## Re1 S1 Se3 Sn1 [Pm]
r2SCAN+rVV10 results
average first-shell bond length around the Re site: 2.418 Å

## Re5 Sc1 [C2/m]
r2SCAN results
average first-shell bond length around the Re site: 2.866 Å

## Re2 S6 Se1 Ta2 Te1 [Cm]
r2SCAN results
average first-shell bond length around the Re site: 2.498 Å